{"compound": "NbMoSn4", "space_group": "I4/mcm, tetragonal", "method": "LDA+SOC", "electronic density of states near the Fermi level (within about 0.4 eV) [states/eV per atom]": 0.610}
{"compound": "Ti2MoSi2", "space_group": "P4/mbm, tetragonal", "system": "tungsten atom occupying a molybdenum lattice site (W_Mo), 1 of 6 replaced", "method": "PBEsol", "electronic density of states near the Fermi level (within about 0.4 eV) [states/eV per atom]": 0.496}
{"compound": "Hf3MoS4Te2Se2", "space_group": "Cm, monoclinic", "method": "r2SCAN", "electronic density of states near the Fermi level (within about 0.4 eV) [states/eV per atom]": 0.475, "mixing energy relative to Hf2S2TeSe and Mo2S2TeSe in the Imm2 structure [meV/atom]": 106.5}
{"compound": "Au12CuIn3", "space_group": "P4/mmm, tetragonal", "system": "gallium atom occupying an indium lattice site (Ga_In) (site 1 of 2), 1 of 6 replaced", "method": "HSE06", "electronic density of states near the Fermi level (within about 0.4 eV) [states/eV per atom]": 0.267}
{"compound": "Sn5Ge6C", "space_group": "Cm", "system": "neutral Sn-on-Ge antisite (site 5 of 6), 36-atom cell", "method": "PBEsol", "electronic density of states near the Fermi level (within about 0.4 eV) [states/eV per atom]": 0.161}
{"compound": "MoIr3", "space_group": "P63/mmc", "system": "Zr substituting for Ir, 16.7% Zr", "method": "LDA", "electronic density of states near the Fermi level (within about 0.4 eV) [states/eV per atom]": 0.765}
{"compound": "YScCu", "space_group": "P4/nmm", "system": "neutral Cu-on-Sc antisite, 24-atom cell", "method": "BLYP", "electronic density of states near the Fermi level (within about 0.4 eV) [states/eV per atom]": 1.131}
{"compound": "Ti4MnAu3", "space_group": "P4/mmm", "system": "neutral Ti-on-Au antisite (13-fold site), 32-atom cell", "method": "PBEsol", "electronic density of states near the Fermi level (within about 0.4 eV) [states/eV per atom]": 1.010, "spin polarisation near the Fermi level [%]": -0.18, "maximum spin magnetic moment on a single atom [μB]": 0.426}
{"compound": "CaPdPtGe2", "space_group": "I-4m2", "method": "optB88-vdW", "electronic density of states near the Fermi level (within about 0.4 eV) [states/eV per atom]": 0.504}
{"compound": "α-ZrSi", "space_group": "Pnma, orthorhombic", "method": "optB88-vdW", "electronic density of states near the Fermi level (within about 0.4 eV) [states/eV per atom]": 0.321}
{"compound": "Cr5MnSi2", "space_group": "P-4m2, tetragonal", "system": "neutral vacant manganese site (Va_Mn), calculated in a cell of 32 atoms", "method": "HISS", "electronic density of states near the Fermi level (within about 0.4 eV) [states/eV per atom]": 0.466}
{"compound": "SrPt3Si2", "space_group": "P6_3/mmc, hexagonal", "method": "PBEsol", "remark": "doubtful", "electronic density of states near the Fermi level (within about 0.4 eV) [states/eV per atom]": 0.412}
{"compound": "HfFeIn5", "space_group": "Pmmm", "system": "neutral Hf-on-Fe antisite, 28-atom cell", "method": "PBEsol", "electronic density of states near the Fermi level (within about 0.4 eV) [states/eV per atom]": 0.580, "spin polarisation near the Fermi level [%]": -15.30, "total spin moment ms of the cell [μB]": 2.031, "maximum spin magnetic moment on a single atom [μB]": 1.687}
{"compound": "CoNi7", "space_group": "Fm-3m, cubic", "method": "PBEsol", "electronic density of states near the Fermi level (within about 0.4 eV) [states/eV per atom]": 1.388, "spin polarisation near the Fermi level [%]": -72.91, "maximum spin magnetic moment on a single atom [μB]": 1.790}
{"compound": "SrRhAs", "space_group": "P6_3/mmc, hexagonal", "system": "neutral vacant arsenic site (Va_As), calculated in a cell of 24 atoms", "method": "HSE12", "electronic density of states near the Fermi level (within about 0.4 eV) [states/eV per atom]": 0.552}
{"compound": "Sr2Au4ZnAl3", "space_group": "P-4m2", "system": "Ag substituting for Au (site 2 of 3), 25% Ag", "method": "PBEsol", "electronic density of states near the Fermi level (within about 0.4 eV) [states/eV per atom]": 0.506}
{"compound": "Ir2PtNiAl4", "space_group": "P4mm, tetragonal", "system": "ruthenium atom occupying an iridium lattice site (Ru_Ir) (8-fold site), 1 of 8 replaced", "method": "LDA", "electronic density of states near the Fermi level (within about 0.4 eV) [states/eV per atom]": 0.306}
{"compound": "Sc3Pd2", "space_group": "R-3, rhombohedral", "system": "lutetium atom occupying a scandium lattice site (Lu_Sc) (10-fold site), 1 of 18 replaced", "method": "r2SCAN+SOC", "electronic density of states near the Fermi level (within about 0.4 eV) [states/eV per atom]": 1.000}
{"compound": "TaVMoC2", "space_group": "R3m", "method": "r2SCAN+SOC", "electronic density of states near the Fermi level (within about 0.4 eV) [states/eV per atom]": 0.577}
{"compound": "TaCrGaC", "space_group": "P-6m2, hexagonal", "method": "r2SCAN+rVV10", "electronic density of states near the Fermi level (within about 0.4 eV) [states/eV per atom]": 0.410, "spin polarisation near the Fermi level [%]": 27.36, "maximum spin magnetic moment on a single atom [μB]": 1.911}
{"compound": "D019 WIr3", "space_group": "P6_3/mmc, hexagonal", "method": "r2SCAN", "electronic density of states near the Fermi level (within about 0.4 eV) [states/eV per atom]": 0.543}
{"compound": "ScCoSn4", "space_group": "Fmmm", "system": "Rh substituting for Co, 1 in 4", "method": "HSE12s", "electronic density of states near the Fermi level (within about 0.4 eV) [states/eV per atom]": 0.365}
{"compound": "Ti4MoAl3", "space_group": "Cm, monoclinic", "system": "lead atom occupying an aluminum lattice site (Pb_Al) (next to 4 Al, 2 Mo and 6 Ti), 1 of 15 replaced", "method": "r2SCAN+SOC", "electronic density of states near the Fermi level (within about 0.4 eV) [states/eV per atom]": 0.769}
{"compound": "Zr2PdAu", "space_group": "P4/mmm, tetragonal", "system": "mercury atom occupying a gold lattice site (Hg_Au), 1 of 8 replaced", "method": "r2SCAN+SOC", "electronic density of states near the Fermi level (within about 0.4 eV) [states/eV per atom]": 0.959}
{"compound": "Au2Cu4Sn5Bi", "space_group": "P3m1, trigonal", "system": "neutral vacant tin site (Va_Sn) (site 3 of 5), calculated in a cell of 36 atoms", "method": "SOGGA", "electronic density of states near the Fermi level (within about 0.4 eV) [states/eV per atom]": 0.379}
{"compound": "Hf2GaC", "space_group": "R3m, rhombohedral", "method": "BEEF-vdW", "electronic density of states near the Fermi level (within about 0.4 eV) [states/eV per atom]": 0.336}
{"compound": "Zr5Te4", "space_group": "I4/m", "system": "N substituting for Te, 1 in 12", "method": "r2SCAN", "electronic density of states near the Fermi level (within about 0.4 eV) [states/eV per atom]": 0.618}
{"compound": "Ca3InNSb2", "space_group": "Immm", "method": "r2SCAN", "electronic density of states near the Fermi level (within about 0.4 eV) [states/eV per atom]": 0.125}
{"compound": "L12 FePd3", "system": "bismuth atom occupying a palladium lattice site (Bi_Pd), 1 of 24 replaced", "method": "PBEsol", "electronic density of states near the Fermi level (within about 0.4 eV) [states/eV per atom]": 1.027, "spin polarisation near the Fermi level [%]": -58.52, "maximum spin magnetic moment on a single atom [μB]": 3.336}
{"compound": "Pd", "system": "substitutional rhenium impurity (Re_Pd), 12.5% Re doping", "method": "PBEsol+SOC", "electronic density of states near the Fermi level (within about 0.4 eV) [states/eV per atom]": 1.343, "maximum spin magnetic moment on a single atom [μB]": 0.263, "maximum absolute m_orb over all atomic sites [μB]": 0.007}
{"compound": "Sc3Au2CuZn3", "space_group": "P31m, trigonal", "system": "neutral vacant gold site (Va_Au), calculated in a cell of 27 atoms", "method": "HSE06", "electronic density of states near the Fermi level (within about 0.4 eV) [states/eV per atom]": 0.494}
{"compound": "ZrTe3", "space_group": "P2_1/m, monoclinic", "system": "selenium atom occupying a tellurium lattice site (Se_Te) (site 3 of 3), 1 of 24 replaced", "method": "HSE06+D3(BJ)", "electronic density of states near the Fermi level (within about 0.4 eV) [states/eV per atom]": 0.219}